Simulation summary

According to WC, Ga substituting for Zn (site 2 of 2) in MgCd2Zn2O5 [Cm] (1 in 6) (remark: doubtful: it includes the strain energy of another functional's geometry) has a substitution energy of -0.80 eV.
At the DFT (r2SCAN) level, an I<sub>Po</sub> center in Ba<sub>2</sub>CdPoO<sub>6</sub> [Fm-3m, #225] (1 out of 4) (remark: doubtful) shows a substitution energy of 0.45 eV.